DFT results

Crystal  Space group  Case  Theory  Remark  Pair interaction energy (negative = attractive) [eV]
Mg12CSe11  R3  far pair  r²SCAN0  doubtful: it includes the strain energy of another functional's geometry  -0.281